First-principles data

Nb2ZrC3 (space group Immm); r2SCAN; room-temperature resistivity 25.3 μΩ·cm
MgPt3O8 (space group R-3m); BEEF-vdW; lowest zone-centre optic mode frequency (negative when imaginary) 131.2 cm⁻¹
orthorhombic InAl2SbAs2 (space group No. 71); r2SCAN; E_f -0.11 eV atom⁻¹
tetragonal InGa2Al3P6 (space group No. 115); EV93; directionally averaged hole effective mass (harmonic mean) 0.342 m_0
tetragonal LiAlSe2 (lithium aluminum selenide) (space group No. 122); PBEsol; mean atomic volume 22.9 Å³/atom
Sr2ZnCd3Al2Si2 (space group C2); mBEEF; density of states N(E) averaged over approximately EF ± 0.4 eV 0.233 states/eV per atom
cubic ScTiRuFe (space group No. 216), in the ScZrRuFe lattice; AM05; net magnetization 0.10 μ_B/atom
gamma-indium monoselenide (space group No. 160), shear strain of +1.12% between the [1-100] and [11-20] directions; DD-RSH-CAM; calculated lowest direct bandgap 1.493 eV; vs experimental value: unstrained InSe (rhombohedral, R3m): smallest direct gap = 1.35 eV